Y3Nb2Si3 (space group P63/mcm) was studied in PBE, where its cell volume per atom equals 20.3 A^3/atom.

Ba11Te3Se6F4 (space group R-3m) was studied in r2SCAN+rVV10, where its cell volume per atom equals 33.5 A^3/atom.

Within r2SCAN, TmNi2B2C (space group I4/mmm) (remark: 4f moments left out) is found to have a net magnetization of 0.00 μ_B/atom.

Within RPBE, the (0001) facet of LiIrSe2 (space group P-3m1) is found to have an adsorption energy of atomic hydrogen at the GGA-RPBE level of 1.00 eV.